{"compound": "alpha-LiFeO2-type LiInO₂", "method": "PET-MAD-S 1.6 (machine-learned potential)", "lowest optical phonon at the zone centre (negative if imaginary) [cm⁻¹]": 121.7}
{"compound": "1T-SnSe₂", "space_group": "P3̄m1", "system": "+3% uniaxial strain along [1-100], other dimensions held", "method": "SevenNet-0+D3(BJ) (machine-learned potential)", "lowest optical phonon at the zone centre (negative if imaginary) [cm⁻¹]": 114.2}
{"compound": "LaAlO₃", "space_group": "I4/mcm", "system": "+3% uniaxial strain along [001], other dimensions held", "method": "GGA-PBE", "lowest optical phonon at the zone centre (negative if imaginary) [cm⁻¹]": -44.19}
{"compound": "α-Rh₂O₃", "system": "+2% biaxial strain in the (0001) plane", "method": "r²SCAN+D3(BJ)", "lowest optical phonon at the zone centre (negative if imaginary) [cm⁻¹]": 201.0}
{"compound": "ZrTi₂N₃", "space_group": "I4/mmm", "system": "+1% biaxial strain in the (001) plane", "method": "GGA-PBEsol", "lowest optical phonon at the zone centre (negative if imaginary) [cm⁻¹]": 188.1}
{"compound": "Cd3HgZn2Se6", "space_group": "Cm", "method": "PET-OMAD-S (machine-learned potential)", "lowest optical phonon at the zone centre (negative if imaginary) [cm⁻¹]": 22.19}
{"compound": "CaZrO₃", "space_group": "P3m1", "system": "+1% biaxial strain in the (0001) plane", "method": "DFT-LDA", "lowest optical phonon at the zone centre (negative if imaginary) [cm⁻¹]": 172.7, "mean electronic relative permittivity": 4.688, "long-wavelength refractive index (mean over directions)": 2.165, "birefringence (extraordinary less ordinary index)": -0.070, "experimental value": "unstrained CaZrO3 (orthorhombic perovskite, Pnma): refractive index = 2.05 (at 589 nm, least principal value)"}
{"compound": "EuAl₄", "space_group": "I4/mmm", "method": "PET-OMat-S (machine-learned potential)", "lowest optical phonon at the zone centre (negative if imaginary) [cm⁻¹]": 86.04}
{"compound": "ordered K₀.₅Li₀.₅NbO₃", "space_group": "R3", "method": "MACE-MPA-0 (machine-learned potential)", "lowest optical phonon at the zone centre (negative if imaginary) [cm⁻¹]": 131.9}
{"compound": "LiC", "space_group": "Immm", "method": "PBE+D3", "lowest optical phonon at the zone centre (negative if imaginary) [cm⁻¹]": 300.7}
{"compound": "rock salt LiCl", "system": "+0.8% uniaxial strain along [001]", "method": "GGA-PBEsol", "lowest optical phonon at the zone centre (negative if imaginary) [cm⁻¹]": 189.8, "mean electronic relative permittivity": 3.076, "long-wavelength refractive index (mean over directions)": 1.754, "birefringence (extraordinary less ordinary index)": 0.003, "experimental value": "unstrained LiCl (Fm-3m): refractive index = 1.662 (at 589 nm, 298 K); unstrained LiCl (NaCl structure, Fm-3m): electronic permittivity = 2.75 (290 K)"}
{"compound": "Ta₃Mo₃ZnGe", "space_group": "R3", "method": "PET-OMAD-S (machine-learned potential)", "lowest optical phonon at the zone centre (negative if imaginary) [cm⁻¹]": 102.5}